Simulation summary

Compound  Symmetry  Method  Result
Sc2PdGa2  C2/m  r2SCAN  shortest Pd–Ga bond length 2.46 Å; Ga–Ga nearest-neighbor distance 2.54 Å; shortest Sc–Ga bond length 2.87 Å
Zr5AgBi3  P63/mcm  r2SCAN  shortest Zr–Ag bond length 2.86 Å; Zr–Zr nearest-neighbor distance 2.98 Å; shortest Zr–Bi bond length 3.02 Å
orthorhombic Cs2RbCrOF5  Fmm2, No. 42  r2SCAN+U  shortest Cr–O bond length 1.68 Å; shortest Cr–F bond length 1.89 Å; shortest Rb–F bond length 2.67 Å; shortest Cs–F bond length 3.19 Å
monoclinic OsO2F3  Pc, No. 7  r2SCAN+rVV10  shortest Os–O bond length 1.65 Å; shortest Os–F bond length 1.86 Å
cubic TiPdAgIn  F-43m, No. 216  r2SCAN  shortest Pd–In bond length 2.81 Å; shortest Ti–Ag bond length 2.81 Å
monoclinic Tl2BaGeBr6  P21/c, No. 14  r2SCAN+rVV10  shortest Ge–Br bond length 2.80 Å; shortest Ba–Br bond length 3.17 Å; shortest Tl–Br bond length 3.22 Å
orthorhombic Sr2Pd3P3  Immm, No. 71  r2SCAN  P–P nearest-neighbor distance 2.26 Å; shortest Pd–P bond length 2.41 Å; shortest Sr–Pd bond length 3.14 Å; shortest Sr–P bond length 3.18 Å
monoclinic RbBaPTe4  P21/m, No. 11  r2SCAN+rVV10  shortest P–Te bond length 2.44 Å; shortest Ba–Te bond length 3.46 Å; shortest Rb–Te bond length 3.69 Å
tetragonal La3Rh2Zn  P4/mmm, No. 123  r2SCAN  shortest La–Rh bond length 3.07 Å; shortest La–Zn bond length 3.25 Å
tetragonal Sr2Pd4CuSn3  P-4m2, No. 115  r2SCAN  shortest Pd–Cu bond length 2.64 Å; shortest Pd–Sn bond length 2.64 Å; shortest Sr–Pd bond length 3.46 Å
cubic Zr3AgO  Pm-3m, No. 221  r2SCAN  shortest Zr–O bond length 2.22 Å; shortest Zr–Ag bond length 3.15 Å
triclinic TeO2  P-1, No. 2  r2SCAN  shortest Te–O bond length 1.89 Å
CsK2FeH6  I4/mmm  r2SCAN  shortest Fe–H bond length 1.60 Å; shortest K–H bond length 2.64 Å; shortest Cs–H bond length 3.00 Å
monoclinic K2Ca3I8  C2/m, No. 12  r2SCAN+rVV10  shortest Ca–I bond length 3.08 Å; shortest K–I bond length 3.46 Å
MgAgAs-type YAuPb  -  r2SCAN  shortest Au–Pb bond length 2.94 Å; shortest Y–Au bond length 2.94 Å
BaZrV2O8  C2/m  r2SCAN  shortest V–O bond length 1.65 Å; shortest Zr–O bond length 2.06 Å; shortest Ba–O bond length 2.75 Å